crystal	space group	case	functional	energy relative to the unstrained structure [meV/atom]	mean in-plane stress σ∥ (positive = tensile) [GPa]
ScInAlN3	I4mm	ε_biax = +1% in the (001) plane	DFT-PBEsol	2.229	3.281